Computed values

At the RPBE + transition-state theory with r2SCAN vibrations level, Al<sub>5</sub>Mo (R-3c, no. 167) (no deviation from stoichiometry) (remark: the same calculation in r2SCAN missed its lab check on diffusion in compounds; a lower path may exist) shows a Arrhenius activation energy at 300 °C of the net-transport (not tracer) diffusivity of whole formula units (along c) of 4.99 eV, a log10 of the net-transport (not tracer) diffusivity of whole formula units in cm²/s at 100 °C (along c) of -64.8, a log10 of the net-transport (not tracer) diffusivity of whole formula units in cm²/s at 300 °C (along c) of -41.2 and a log10 of the net-transport (not tracer) diffusivity of whole formula units in cm²/s at 400 °C (along c) of -34.7.
According to RPBE + transition-state theory with r2SCAN vibrations, Al<sub>8</sub>Mo<sub>3</sub> (C2/m, no. 12) (0.2 at% Mo above stoichiometry, axes chosen so that β = 101°) (remark: the same calculation in r2SCAN missed its lab check on diffusion in compounds; a lower path may exist) has a Arrhenius activation energy at 300 °C of the net-transport (not tracer) diffusivity of whole formula units (along a) of 2.63 eV, a log10 of the net-transport (not tracer) diffusivity of whole formula units in cm²/s at 100 °C (along a) of -38.2, a log10 of the net-transport (not tracer) diffusivity of whole formula units in cm²/s at 300 °C (along a) of -25.7 and a log10 of the net-transport (not tracer) diffusivity of whole formula units in cm²/s at 400 °C (along a) of -22.3.
According to PBEsol + transition-state theory with r2SCAN vibrations, AuAl (P2<sub>1</sub>/m, no. 11) (0.2 at% Au above stoichiometry, axes chosen so that β = 92°) (remark: the same calculation in r2SCAN missed its lab check on diffusion in compounds; a lower path may exist) has a Arrhenius activation energy at 300 °C of the net-transport (not tracer) diffusivity of whole formula units (along b) of 1.10 eV, a log10 of the net-transport (not tracer) diffusivity of whole formula units in cm²/s at 100 °C (along b) of -19.9, a log10 of the net-transport (not tracer) diffusivity of whole formula units in cm²/s at 300 °C (along b) of -14.8 and a log10 of the net-transport (not tracer) diffusivity of whole formula units in cm²/s at 400 °C (along b) of -13.3.
At the RPBE + transition-state theory with r2SCAN vibrations level, Al3V (I4/mmm) (0.2 at.% excess V, D022 structure) (remark: the same calculation in r2SCAN missed its lab check on diffusion in compounds; uses lower magnetic states in which it wasn't relaxed; a lower path may exist) shows a Arrhenius activation energy at 300 °C of the net-transport (not tracer) diffusivity of whole formula units (in the basal plane) of 2.15 eV, a log10 of the net-transport (not tracer) diffusivity of whole formula units in cm²/s at 100 °C (in the basal plane) of -32.4, a log10 of the net-transport (not tracer) diffusivity of whole formula units in cm²/s at 300 °C (in the basal plane) of -22.3 and a log10 of the net-transport (not tracer) diffusivity of whole formula units in cm²/s at 400 °C (in the basal plane) of -19.5.
According to RPBE + transition-state theory with r2SCAN vibrations, platinum dialuminide (Fm-3m, no. 225) (0.2 at.% Al-rich) (remark: the same calculation in r2SCAN missed its lab check on diffusion in compounds; a lower path may exist) has a Arrhenius activation energy at 300 °C of the net-transport (not tracer) diffusivity of whole formula units of 2.91 eV, a log10 of the net-transport (not tracer) diffusivity of whole formula units in cm²/s at 100 °C of -43.2, a log10 of the net-transport (not tracer) diffusivity of whole formula units in cm²/s at 300 °C of -29.3 and a log10 of the net-transport (not tracer) diffusivity of whole formula units in cm²/s at 400 °C of -25.5.
According to RPBE + transition-state theory with r2SCAN vibrations, TiSi2 (Fddd) (0.2 at.% excess Si, with a the shortest axis and c the longest) (remark: the same calculation in r2SCAN missed its lab check on diffusion in compounds; leaves out a mechanism that could be faster; a lower path may exist) has a Arrhenius activation energy at 300 °C of the net-transport (not tracer) diffusivity of whole formula units (along c) of 4.00 eV, a log10 of the net-transport (not tracer) diffusivity of whole formula units in cm²/s at 100 °C (along c) of -55.6, a log10 of the net-transport (not tracer) diffusivity of whole formula units in cm²/s at 300 °C (along c) of -36.7 and a log10 of the net-transport (not tracer) diffusivity of whole formula units in cm²/s at 400 °C (along c) of -31.5.
According to r2SCAN + transition-state theory with r2SCAN vibrations, ZrAl (Cmcm, no. 63) (0.2 at.% Zr-rich) (remark: this method missed its lab check on diffusion in compounds; a lower path may exist) has a Arrhenius activation energy at 300 °C of the net-transport (not tracer) diffusivity of whole formula units (along c) of 2.60 eV, a log10 of the net-transport (not tracer) diffusivity of whole formula units in cm²/s at 100 °C (along c) of -38.3, a log10 of the net-transport (not tracer) diffusivity of whole formula units in cm²/s at 300 °C (along c) of -26.0, a log10 of the net-transport (not tracer) diffusivity of whole formula units in cm²/s at 400 °C (along c) of -22.6, a prefactor of the net-transport (not tracer) diffusivity of whole formula units (along c) of 0.0007 cm²/s and an activation volume of the net-transport (not tracer) diffusivity of whole formula units (along c) of 0.60 atomic volumes.
At the PBEsol + transition-state theory with r2SCAN vibrations level, HfAl (Cmcm) (0.2 at.% excess Al) (remark: the same calculation in r2SCAN missed its lab check on diffusion in compounds; a lower path may exist) shows a Arrhenius activation energy at 300 °C of the net-transport (not tracer) diffusivity of whole formula units (along c) of 3.91 eV, a log10 of the net-transport (not tracer) diffusivity of whole formula units in cm²/s at 100 °C (along c) of -55.0, a log10 of the net-transport (not tracer) diffusivity of whole formula units in cm²/s at 300 °C (along c) of -36.8 and a log10 of the net-transport (not tracer) diffusivity of whole formula units in cm²/s at 400 °C (along c) of -31.7.
At the RPBE + transition-state theory with r2SCAN vibrations level, Ru<sub>2</sub>Si (Pnma, no. 62) (0.2 at.% Si-rich) (remark: the same calculation in r2SCAN missed its lab check on diffusion in compounds; a lower path may exist) shows a Arrhenius activation energy at 300 °C of the net-transport (not tracer) diffusivity of whole formula units (along b) of 2.40 eV, a log10 of the net-transport (not tracer) diffusivity of whole formula units in cm²/s at 100 °C (along b) of -35.3, a log10 of the net-transport (not tracer) diffusivity of whole formula units in cm²/s at 300 °C (along b) of -23.8 and a log10 of the net-transport (not tracer) diffusivity of whole formula units in cm²/s at 400 °C (along b) of -20.8.
At the RPBE + transition-state theory with r2SCAN vibrations level, calcium disilicide (R-3m, no. 166) (0.2 at.% Ca-rich) (remark: the same calculation in r2SCAN missed its lab check on diffusion in compounds; a lower path may exist) shows a Arrhenius activation energy at 300 °C of the net-transport (not tracer) diffusivity of whole formula units (in the basal plane) of 3.02 eV, a log10 of the net-transport (not tracer) diffusivity of whole formula units in cm²/s at 100 °C (in the basal plane) of -35.5, a log10 of the net-transport (not tracer) diffusivity of whole formula units in cm²/s at 300 °C (in the basal plane) of -23.0 and a log10 of the net-transport (not tracer) diffusivity of whole formula units in cm²/s at 400 °C (in the basal plane) of -19.1.
According to PBEsol + transition-state theory with r2SCAN vibrations, hafnium monosilicide (Pnma, no. 62) (0.2 at.% Hf-rich) (remark: the same calculation in r2SCAN missed its lab check on diffusion in compounds; a lower path may exist) has a Arrhenius activation energy at 300 °C of the net-transport (not tracer) diffusivity of whole formula units (along a) of 3.84 eV, a log10 of the net-transport (not tracer) diffusivity of whole formula units in cm²/s at 100 °C (along a) of -54.0, a log10 of the net-transport (not tracer) diffusivity of whole formula units in cm²/s at 300 °C (along a) of -35.9 and a log10 of the net-transport (not tracer) diffusivity of whole formula units in cm²/s at 400 °C (along a) of -30.9.
According to RPBE + transition-state theory with r2SCAN vibrations, tantalum disilicide (P6<sub>2</sub>22, no. 180) (0.2 at.% Ta-rich) (remark: the same calculation in r2SCAN missed its lab check on diffusion in compounds; a lower path may exist) has a Arrhenius activation energy at 300 °C of the net-transport (not tracer) diffusivity of whole formula units (in the basal plane) of 2.23 eV, a log10 of the net-transport (not tracer) diffusivity of whole formula units in cm²/s at 100 °C (in the basal plane) of -33.9, a log10 of the net-transport (not tracer) diffusivity of whole formula units in cm²/s at 300 °C (in the basal plane) of -23.4 and a log10 of the net-transport (not tracer) diffusivity of whole formula units in cm²/s at 400 °C (in the basal plane) of -20.5.
At the RPBE + transition-state theory with r2SCAN vibrations level, hafnium disilicide (Cmcm, no. 63) (no deviation from stoichiometry) (remark: the same calculation in r2SCAN missed its lab check on diffusion in compounds; a lower path may exist) shows a Arrhenius activation energy at 300 °C of the net-transport (not tracer) diffusivity of whole formula units (along c) of 3.47 eV, a log10 of the net-transport (not tracer) diffusivity of whole formula units in cm²/s at 100 °C (along c) of -47.2, a log10 of the net-transport (not tracer) diffusivity of whole formula units in cm²/s at 300 °C (along c) of -30.9 and a log10 of the net-transport (not tracer) diffusivity of whole formula units in cm²/s at 400 °C (along c) of -26.4.
At the RPBE + transition-state theory with r2SCAN vibrations level, dizirconium silicide (I4/mcm, no. 140) (0.2 at.% Zr-rich) (remark: the same calculation in r2SCAN missed its lab check on diffusion in compounds; a lower path may exist) shows a Arrhenius activation energy at 300 °C of the net-transport (not tracer) diffusivity of whole formula units (in the basal plane) of 5.26 eV, a log10 of the net-transport (not tracer) diffusivity of whole formula units in cm²/s at 100 °C (in the basal plane) of -71.4, a log10 of the net-transport (not tracer) diffusivity of whole formula units in cm²/s at 300 °C (in the basal plane) of -46.5 and a log10 of the net-transport (not tracer) diffusivity of whole formula units in cm²/s at 400 °C (in the basal plane) of -39.7.
At the r2SCAN + transition-state theory with r2SCAN vibrations level, yttrium monosilicide (Cmcm, no. 63) (0.2 at.% Y-rich) (remark: this method missed its lab check on diffusion in compounds; a lower path may exist) shows a Arrhenius activation energy at 300 °C of the net-transport (not tracer) diffusivity of whole formula units (along b) of 4.63 eV, a log10 of the net-transport (not tracer) diffusivity of whole formula units in cm²/s at 100 °C (along b) of -62.8, a log10 of the net-transport (not tracer) diffusivity of whole formula units in cm²/s at 300 °C (along b) of -41.0, a log10 of the net-transport (not tracer) diffusivity of whole formula units in cm²/s at 400 °C (along b) of -35.0, a prefactor of the net-transport (not tracer) diffusivity of whole formula units (along b) of 0.5 cm²/s and an activation volume of the net-transport (not tracer) diffusivity of whole formula units (along b) of 1.43 atomic volumes.
According to r2SCAN + transition-state theory with r2SCAN vibrations, CaSi (Cmcm) (0.2 at.% excess Si) (remark: this method missed its lab check on diffusion in compounds; uses lower magnetic states in which it wasn't relaxed; a lower path may exist) has a Arrhenius activation energy at 300 °C of the net-transport (not tracer) diffusivity of whole formula units (along a) of 1.52 eV, a log10 of the net-transport (not tracer) diffusivity of whole formula units in cm²/s at 100 °C (along a) of -24.2, a log10 of the net-transport (not tracer) diffusivity of whole formula units in cm²/s at 300 °C (along a) of -17.1, a log10 of the net-transport (not tracer) diffusivity of whole formula units in cm²/s at 400 °C (along a) of -15.1, a prefactor of the net-transport (not tracer) diffusivity of whole formula units (along a) of 0.0002 cm²/s and an activation volume of the net-transport (not tracer) diffusivity of whole formula units (along a) of 1.16 atomic volumes.
At the RPBE + transition-state theory with r2SCAN vibrations level, Al3Nb (I4/mmm) (0.2 at.% excess Nb, D022 structure) (remark: the same calculation in r2SCAN missed its lab check on diffusion in compounds; leaves out a mechanism that could be faster; a lower path may exist) shows a Arrhenius activation energy at 300 °C of the net-transport (not tracer) diffusivity of whole formula units (along c) of 2.53 eV, a log10 of the net-transport (not tracer) diffusivity of whole formula units in cm²/s at 100 °C (along c) of -37.3, a log10 of the net-transport (not tracer) diffusivity of whole formula units in cm²/s at 300 °C (along c) of -25.4 and a log10 of the net-transport (not tracer) diffusivity of whole formula units in cm²/s at 400 °C (along c) of -22.1.
According to PBEsol + transition-state theory with r2SCAN vibrations, dinickel silicide (Pnma, no. 62) (0.2 at.% Si-rich) (remark: the same calculation in r2SCAN missed its lab check on diffusion in compounds; a lower path may exist) has a Arrhenius activation energy at 300 °C of the net-transport (not tracer) diffusivity of whole formula units (along a) of 1.47 eV, a log10 of the net-transport (not tracer) diffusivity of whole formula units in cm²/s at 100 °C (along a) of -24.5, a log10 of the net-transport (not tracer) diffusivity of whole formula units in cm²/s at 300 °C (along a) of -17.3 and a log10 of the net-transport (not tracer) diffusivity of whole formula units in cm²/s at 400 °C (along a) of -15.5.
According to r2SCAN + transition-state theory with r2SCAN vibrations, Al<sub>2</sub>Ti (Cmmm, no. 65) (Al content 0.2 at.% above stoichiometry, b axis longer than a) (remark: this method missed its lab check on diffusion in compounds; may not be converged with the cell's size; uses lower magnetic states in which it wasn't relaxed; a lower path may exist) has a Arrhenius activation energy at 300 °C of the net-transport (not tracer) diffusivity of whole formula units (along b) of 3.05 eV, a log10 of the net-transport (not tracer) diffusivity of whole formula units in cm²/s at 100 °C (along b) of -45.4, a log10 of the net-transport (not tracer) diffusivity of whole formula units in cm²/s at 300 °C (along b) of -31.0, a log10 of the net-transport (not tracer) diffusivity of whole formula units in cm²/s at 400 °C (along b) of -27.0, a prefactor of the net-transport (not tracer) diffusivity of whole formula units (along b) of 7e-05 cm²/s and an activation volume of the net-transport (not tracer) diffusivity of whole formula units (along b) of 0.89 atomic volumes.
At the r2SCAN + transition-state theory with r2SCAN vibrations level, ZrSi2 (Cmcm) (0.2 at.% excess Zr) (remark: this method missed its lab check on diffusion in compounds; a lower path may exist) shows a Arrhenius activation energy at 300 °C of the net-transport (not tracer) diffusivity of whole formula units (along c) of 2.04 eV, a log10 of the net-transport (not tracer) diffusivity of whole formula units in cm²/s at 100 °C (along c) of -35.1, a log10 of the net-transport (not tracer) diffusivity of whole formula units in cm²/s at 300 °C (along c) of -25.5, a log10 of the net-transport (not tracer) diffusivity of whole formula units in cm²/s at 400 °C (along c) of -22.8, a prefactor of the net-transport (not tracer) diffusivity of whole formula units (along c) of 3e-08 cm²/s and an activation volume of the net-transport (not tracer) diffusivity of whole formula units (along c) of -1.43 atomic volumes.
At the r2SCAN + transition-state theory with r2SCAN vibrations level, Ni<sub>5</sub>Al<sub>3</sub> (Cmmm, no. 65) (Al content 0.2 at.% above stoichiometry, b axis longer than a) (remark: this method missed its lab check on diffusion in compounds; a lower path may exist) shows a Arrhenius activation energy at 300 °C of the net-transport (not tracer) diffusivity of whole formula units (along a) of 3.20 eV, a log10 of the net-transport (not tracer) diffusivity of whole formula units in cm²/s at 100 °C (along a) of -46.0, a log10 of the net-transport (not tracer) diffusivity of whole formula units in cm²/s at 300 °C (along a) of -30.9, a log10 of the net-transport (not tracer) diffusivity of whole formula units in cm²/s at 400 °C (along a) of -26.7, a prefactor of the net-transport (not tracer) diffusivity of whole formula units (along a) of 0.002 cm²/s and an activation volume of the net-transport (not tracer) diffusivity of whole formula units (along a) of 0.91 atomic volumes.
According to RPBE + transition-state theory with r2SCAN vibrations, Al<sub>4</sub>Ca (I4/mmm, no. 139) (no deviation from stoichiometry) (remark: the same calculation in r2SCAN missed its lab check on diffusion in compounds; a lower path may exist) has a Arrhenius activation energy at 300 °C of the net-transport (not tracer) diffusivity of whole formula units (along c) of 4.14 eV, a log10 of the net-transport (not tracer) diffusivity of whole formula units in cm²/s at 100 °C (along c) of -51.4, a log10 of the net-transport (not tracer) diffusivity of whole formula units in cm²/s at 300 °C (along c) of -32.1 and a log10 of the net-transport (not tracer) diffusivity of whole formula units in cm²/s at 400 °C (along c) of -26.7.
At the PBEsol + transition-state theory with r2SCAN vibrations level, NiSi (Pnma) (0.2 at.% excess Si) (remark: the same calculation in r2SCAN missed its lab check on diffusion in compounds; a lower path may exist) shows a Arrhenius activation energy at 300 °C of the net-transport (not tracer) diffusivity of whole formula units (along b) of 2.07 eV, a log10 of the net-transport (not tracer) diffusivity of whole formula units in cm²/s at 100 °C (along b) of -32.6, a log10 of the net-transport (not tracer) diffusivity of whole formula units in cm²/s at 300 °C (along b) of -22.5 and a log10 of the net-transport (not tracer) diffusivity of whole formula units in cm²/s at 400 °C (along b) of -19.9.
According to PBEsol + transition-state theory with r2SCAN vibrations, RuAl (Pm-3m) (stoichiometric crystal) (remark: the same calculation in r2SCAN missed its lab check on diffusion in compounds; uses lower magnetic states in which it wasn't relaxed; a lower path may exist) has a Arrhenius activation energy at 300 °C of the net-transport (not tracer) diffusivity of whole formula units of 5.02 eV, a log10 of the net-transport (not tracer) diffusivity of whole formula units in cm²/s at 100 °C of -67.8, a log10 of the net-transport (not tracer) diffusivity of whole formula units in cm²/s at 300 °C of -44.2 and a log10 of the net-transport (not tracer) diffusivity of whole formula units in cm²/s at 400 °C of -37.6.
According to PBEsol + transition-state theory with r2SCAN vibrations, rhodium silicide (Pnma, no. 62) (no deviation from stoichiometry) (remark: the same calculation in r2SCAN missed its lab check on diffusion in compounds; a lower path may exist) has a Arrhenius activation energy at 300 °C of the net-transport (not tracer) diffusivity of whole formula units (along b) of 4.03 eV, a log10 of the net-transport (not tracer) diffusivity of whole formula units in cm²/s at 100 °C (along b) of -53.8, a log10 of the net-transport (not tracer) diffusivity of whole formula units in cm²/s at 300 °C (along b) of -34.8 and a log10 of the net-transport (not tracer) diffusivity of whole formula units in cm²/s at 400 °C (along b) of -29.5.
At the r2SCAN + transition-state theory with r2SCAN vibrations level, TiSi (Pnma) (0.2 at.% excess Si) (remark: this method missed its lab check on diffusion in compounds; leaves out a mechanism that could be faster; a lower path may exist) shows a Arrhenius activation energy at 300 °C of the net-transport (not tracer) diffusivity of whole formula units (along c) of 4.05 eV, a log10 of the net-transport (not tracer) diffusivity of whole formula units in cm²/s at 100 °C (along c) of -56.3, a log10 of the net-transport (not tracer) diffusivity of whole formula units in cm²/s at 300 °C (along c) of -37.3, a log10 of the net-transport (not tracer) diffusivity of whole formula units in cm²/s at 400 °C (along c) of -32.0, a prefactor of the net-transport (not tracer) diffusivity of whole formula units (along c) of 0.02 cm²/s and an activation volume of the net-transport (not tracer) diffusivity of whole formula units (along c) of 0.87 atomic volumes.
At the PBEsol + transition-state theory with r2SCAN vibrations level, diplatinum silicide (I4/mmm, no. 139) (no deviation from stoichiometry) (remark: the same calculation in r2SCAN missed its lab check on diffusion in compounds; a lower path may exist) shows a Arrhenius activation energy at 300 °C of the net-transport (not tracer) diffusivity of whole formula units (along c) of 3.85 eV, a log10 of the net-transport (not tracer) diffusivity of whole formula units in cm²/s at 100 °C (along c) of -52.1, a log10 of the net-transport (not tracer) diffusivity of whole formula units in cm²/s at 300 °C (along c) of -34.0 and a log10 of the net-transport (not tracer) diffusivity of whole formula units in cm²/s at 400 °C (along c) of -28.9.
According to PBEsol + transition-state theory with r2SCAN vibrations, lanthanum disilicide (I4<sub>1</sub>/amd, no. 141) (0.2 at.% Si-rich) (remark: the same calculation in r2SCAN missed its lab check on diffusion in compounds; leaves out a mechanism that could be faster; a lower path may exist) has a Arrhenius activation energy at 300 °C of the net-transport (not tracer) diffusivity of whole formula units (along c) of 3.50 eV, a log10 of the net-transport (not tracer) diffusivity of whole formula units in cm²/s at 100 °C (along c) of -48.6, a log10 of the net-transport (not tracer) diffusivity of whole formula units in cm²/s at 300 °C (along c) of -32.1 and a log10 of the net-transport (not tracer) diffusivity of whole formula units in cm²/s at 400 °C (along c) of -27.5.
At the PBEsol + transition-state theory with r2SCAN vibrations level, Ru<sub>2</sub>Al<sub>3</sub> (I4/mmm, no. 139) (0.2 at.% Ru-rich) (remark: the same calculation in r2SCAN missed its lab check on diffusion in compounds; a lower path may exist; uses lower magnetic states in which it wasn't relaxed) shows a Arrhenius activation energy at 300 °C of the net-transport (not tracer) diffusivity of whole formula units (along c) of 3.50 eV, a log10 of the net-transport (not tracer) diffusivity of whole formula units in cm²/s at 100 °C (along c) of -49.3, a log10 of the net-transport (not tracer) diffusivity of whole formula units in cm²/s at 300 °C (along c) of -32.8 and a log10 of the net-transport (not tracer) diffusivity of whole formula units in cm²/s at 400 °C (along c) of -28.2.
According to PBEsol + transition-state theory with r2SCAN vibrations, pentatitanium trisilicide (P6<sub>3</sub>/mcm, no. 193) (no deviation from stoichiometry) (remark: the same calculation in r2SCAN missed its lab check on diffusion in compounds; a lower path may exist) has a Arrhenius activation energy at 300 °C of the net-transport (not tracer) diffusivity of whole formula units (in the basal plane) of 6.05 eV, a log10 of the net-transport (not tracer) diffusivity of whole formula units in cm²/s at 100 °C (in the basal plane) of -79.0, a log10 of the net-transport (not tracer) diffusivity of whole formula units in cm²/s at 300 °C (in the basal plane) of -50.4 and a log10 of the net-transport (not tracer) diffusivity of whole formula units in cm²/s at 400 °C (in the basal plane) of -42.5.
According to PBEsol + transition-state theory with r2SCAN vibrations, osmium monosilicide (Pm-3m, no. 221) (0.2 at.% Os-rich) (remark: the same calculation in r2SCAN missed its lab check on diffusion in compounds; a lower path may exist) has a Arrhenius activation energy at 300 °C of the net-transport (not tracer) diffusivity of whole formula units of 2.96 eV, a log10 of the net-transport (not tracer) diffusivity of whole formula units in cm²/s at 100 °C of -45.5, a log10 of the net-transport (not tracer) diffusivity of whole formula units in cm²/s at 300 °C of -31.5 and a log10 of the net-transport (not tracer) diffusivity of whole formula units in cm²/s at 400 °C of -27.6.
According to RPBE + transition-state theory with r2SCAN vibrations, CuAl (C2/m) (0.2 at.% excess Cu, cell with β = 125°) (remark: the same calculation in r2SCAN missed its lab check on diffusion in compounds; leaves out a mechanism that could be faster; a lower path may exist) has a Arrhenius activation energy at 300 °C of the net-transport (not tracer) diffusivity of whole formula units (along c) of 1.54 eV, a log10 of the net-transport (not tracer) diffusivity of whole formula units in cm²/s at 100 °C (along c) of -22.2, a log10 of the net-transport (not tracer) diffusivity of whole formula units in cm²/s at 300 °C (along c) of -14.9 and a log10 of the net-transport (not tracer) diffusivity of whole formula units in cm²/s at 400 °C (along c) of -12.8.